[r2SCAN, with faces that a learned potential relaxed and DFT didn't] tetragonal Nd-Mg-Pd compound Nd2MgPd2 (space group P4/mbm), face: (0 0 1): E_f (5 nm NP, from slabs relaxed by MLIP, not DFT) = -0.502 eV atom⁻¹
[r²SCAN] trigonal tungsten platinum carbide (W2Pt2C) (space group P-3m1), (0001)-oriented surface: electron work function = 4.80 eV
[r²SCAN] orthorhombic Ca-Mg-Pd compound CaMgPd (space group Pnma): mean atomic volume = 22.4 Å³/atom
[r2SCAN-L] cubic distrontium germanide (space group Fm-3m): formation energy from the elements = -0.60 eV atom⁻¹
[r²SCAN] rhombohedral Ta7O13N3(02-21) slab (space group R3m) (remark: may be polar): surface energy = 1.04 J m⁻²
[r²SCAN] trigonal titanium niobium vanadium sulfide (Ti6NbV7S26) (space group P-3) (remark: the magnetic order is undecided): magnetic moment = 0.28 μB per atom
[r²SCAN] hexagonal BaZrGe3O9 (space group P-6c2): modulus of rigidity = 40 GPa, E = 105 GPa
[r²SCAN] monoclinic SnAs2O7 (space group P21): formation energy from the elements = -1.45 eV atom⁻¹